At the PBEsol level, Fe on the W site in W₂B [I4/mcm] (25% Fe) shows a density of states N(E) averaged over approximately E_F ± 0.4 eV of 0.622 states/eV per atom, a spin polarization P close to the Fermi level of -17.69 %, a net magnetic moment of the simulation cell (spin only) of 0.597 μB and a maximum local spin moment of 0.635 μB. According to LDA (VWN), AlB2-type TaB₂ [P6/mmm] has a density of states N(E) averaged over approximately E_F ± 0.4 eV of 0.325 states/eV per atom. At the HISS level, Ni on the Au site (site 5 of 6) in LaAu₁₀Ag₂ [P1̄] (1 in 20) shows a density of states N(E) averaged over approximately E_F ± 0.4 eV of 0.251 states/eV per atom. At the TM level, Y on the In site (6-fold site) in Ni₂In₃ [P3̄m1] (5.56% Y) shows a density of states N(E) averaged over approximately E_F ± 0.4 eV of 0.362 states/eV per atom. According to PBEsol, Ta₂GaC MAX phase has a density of states N(E) averaged over approximately E_F ± 0.4 eV of 0.346 states/eV per atom. According to LDA, HfMoN₂ [P6̄m2] has a density of states N(E) averaged over approximately E_F ± 0.4 eV of 0.433 states/eV per atom. At the HSE06 level, Ru on the Fe site (site 1 of 3) in FeGa [R3̄m] (1 in 13) shows a density of states N(E) averaged over approximately E_F ± 0.4 eV of 0.295 states/eV per atom, a spin polarization P close to the Fermi level of -37.27 % and a maximum local spin moment of 3.071 μB. At the vdW-DF2 level, Ca₅Cu₂In [Fmmm] shows a density of states N(E) averaged over approximately E_F ± 0.4 eV of 0.735 states/eV per atom.